Computed values

## cubic CoSi2(111) deposited on cubic V3Si(111)
r2SCAN+rVV10 results
interfacial work of separation: 4.94 J/m²
shortest interatomic distance across the interface: 2.38 Å
contact potential difference Φ(CoSi2) − Φ(V3Si): 1.27 eV